compound; system; functional; remark; harmonic wavenumber [cm-1]; harmonic wavenumber with D in place of H [cm-1]
amorphous SiO2 surface carrying 4.1 × 10¹⁴ OH/cm²; "band of the Si-O stretch of OH bonded to Si (mixed with the motion of the slab's own bonds; the lower in wavenumber of 2 such; one mode per cell) at the reacting site before the step O-H* + O-MoOCl3* → (O)2MoOCl2* + HCl (earlier: MoOCl4 binds at O-H and loses Cl as HCl), lateral cell size 1.5 nm²"; r²SCAN+rVV10; "such values missed their lab check in r2SCAN+rVV10; one small patch, and a learned potential made the glass"; 929; 922